First-principles data

NbW3S2Se6 (Imm2), Al substituting for W (next to 6 Se), 1 in 6 by rVV10 → energy of substitution 2.25 eV
Ba2 La1 O9 Ti3 (No. 10), point defect Mo_Ti (site 2 of 2), 1 in 6 by PBEsol → energy of substitution 3.70 eV
B2 IrAl (No. 221), point defect Sb_Ir, 1 in 16 by SevenNet-0 (machine-learned potential) → energy of substitution 2.93 eV
Cd5 S2 Se4 Zn1 (No. 8), point defect As_Se (site 3 of 4), 1 in 12 by r2SCAN+SOC (remark: doubtful: it includes the strain energy of another functional's geometry) → energy of substitution 2.25 eV
WSnS2Te2 (P1), Se substituting for S (site 1 of 4), 1 in 8 by optPBE-vdW → energy of substitution 0.42 eV
Hf2NbC3 (P-3m1), Ta substituting for Hf, 1 in 8 by SevenNet-l3i5 (machine-learned potential) → energy of substitution 0.60 eV
wolframite-type ScNbO4 (P2/c), Ca substituting for Sc, 1 in 4 by PET-OMat-S (machine-learned potential) → energy of substitution 3.38 eV
In6P4AsSb (P3m1), Ge substituting for As, 1 in 4 by AM05 (remark: doubtful: it includes the strain energy of another functional's geometry) → energy of substitution 0.82 eV
Al3 Ta5 (No. 65), point defect Si_Al (next to 4 Al and 8 Ta), 1 in 12 by PBEsol → energy of substitution -0.33 eV
beta-V2O5 (No. 11), point defect Gd_V (9-fold site), 1 in 8 by r2SCAN+D3(BJ) → energy of substitution -0.42 eV
B-Ta2O5 (C2/c), Ge substituting for Ta, 1 in 8 by PET-OMat-S (machine-learned potential) → energy of substitution 6.66 eV
Ge6STe5 (P1), P substituting for Te (site 4 of 5), 1 in 10 by LDA (remark: doubtful: it includes the strain energy of another functional's geometry) → energy of substitution 0.60 eV
HgIn2PbCl4 (C2/m), Cd substituting for In, 1 in 6 by r2SCAN → energy of substitution 0.57 eV
Ba2 P2 Sc1 (No. 15), point defect As_P, 1 in 12 by HSE06 → energy of substitution -0.07 eV
MgZn3O4 (Cc), Cu substituting for Zn (site 3 of 3), 1 in 12 by HSE06 (remark: doubtful: it includes the strain energy of another functional's geometry) → energy of substitution 2.36 eV
ε-TaN (No. 189), point defect Bi_Ta (6-fold site), 1 in 18 by PET-OMat-S (machine-learned potential) → energy of substitution 7.06 eV